Calculations on an O atom (bonded to 1 In and 3 Ga at 1.87 to 2.19 Å) in amorphous In-Ga-O with In:Ga = 1:5 (defect-free quenched configuration #8) with r2SCAN meta-GGA (remark: such values missed their lab check; a learned potential made the glass) yield a NQCC C_Q for ¹⁷O of -1.52 MHz and an asymmetry ηQ of the quadrupole coupling tensor of 0.66.

With LAK on r2SCAN geometries, we obtain for an O atom (bonded to 1 In and 2 Ga; 3.81 Å from the defect) at interstitial H (charge -1; as H on metal; nearest metals In at 1.7 Å, Ga at 2.7 Å, In at 2.8 Å, Ga at 2.8 Å and Ga at 3.4 Å) in amorphous In-Ga-O with In:Ga = 1:1 (remark: such values missed their lab check; a learned potential made the glass; usually not the lowest form at this charge) a NQCC C_Q for ¹⁷O of 4.89 MHz.

With HSE06 on r2SCAN geometries, we obtain for an O atom (bonded to 1 In and 2 Ga; 3.85 Å from the defect) at an O vacancy with one H 2.0 Å away (charge -1; as H on metal; the missing O was bonded to 1 In and 2 Ga; the metals nearest to the vacant site are Ga at 1.5 Å, In at 1.6 Å, Ga at 2.3 Å, Ga at 3.3 Å and Zn at 3.6 Å) in amorphous multicomponent oxide with In, Ga and Zn cations in a mole ratio of 1:4:1 (remark: such values missed their lab check; a learned potential made the glass; metals trap two of the electrons, and in HSE06 such forms are almost never as stable as charge +1) a NQCC C_Q for ¹⁷O of 7.18 MHz.

Calculations on an O atom (bonded to 1 In and 2 Ga; 1.69 Å from the defect) at interstitial H (charge +1; as a hydroxyl; nearest metals Ga at 2.3 Å, In at 2.6 Å, In at 2.6 Å, Ga at 2.7 Å and Ga at 2.7 Å) in amorphous In-Ga-O with In:Ga = 1:2 with r2SCAN meta-GGA (remark: such values missed their lab check; a learned potential made the glass) yield a NQCC C_Q for ¹⁷O of 3.82 MHz and an asymmetry ηQ of the quadrupole coupling tensor of 0.40.

With LAK on r2SCAN geometries, we obtain for an O atom (bonded to 2 Ga and 1 Zn; 3.98 Å from the defect) at an O vacancy (charge 0; the missing O was bonded to 3 Ga; nearest metals Ga at 1.5 Å, Ga at 1.6 Å, Ga at 2.2 Å, Ga at 3.1 Å and Zn at 3.5 Å) in amorphous Ga-Zn-O with Ga:Zn = 5:1 (remark: such values missed their lab check; a learned potential made the glass; the sign means little, as η is near 1) a NQCC C_Q for ¹⁷O of -4.04 MHz.

With r2SCAN meta-GGA, we obtain for an O atom (bonded to 2 In and 2 Zn at 1.93 to 2.26 Å) in amorphous In-Zn oxide (In:Zn = 1:2) (defect-free, quenched sample 5) (remark: such values missed their lab check; a learned potential made the glass) a NQCC C_Q for ¹⁷O of 2.69 MHz and an asymmetry ηQ of the quadrupole coupling tensor of 0.63.

Calculations on an O atom (bonded to 3 In and 1 Zn; 3.95 Å from the defect) at an O vacancy holding one H (charge +1; as H on metal; the missing O was bonded to 3 In and 1 Zn; nearest metals Zn at 2.0 Å, In at 2.1 Å, In at 2.2 Å, In at 2.8 Å and In at 3.5 Å) in amorphous In-Zn-O with In:Zn = 2:1 with HSE06 on r2SCAN geometries (remark: such values missed their lab check; a learned potential made the glass) yield a NQCC C_Q for ¹⁷O of 3.30 MHz.

With HSE06 on r2SCAN geometries, we obtain for an O atom (bonded to 2 Ga and 2 Zn; 3.72 Å from the defect) at an O vacancy with one H 3.5 Å away (charge -1; as H on metal; the missing O was bonded to 2 Ga and 1 Zn; the metals nearest to the vacant site are Ga at 1.3 Å, Ga at 1.8 Å, Zn at 2.1 Å, Ga at 3.2 Å and Ga at 3.5 Å) in amorphous Ga-Zn-O with Ga:Zn = 2:1 (remark: such values missed their lab check; a learned potential made the glass; metals trap two of the electrons) a NQCC C_Q for ¹⁷O of 5.63 MHz.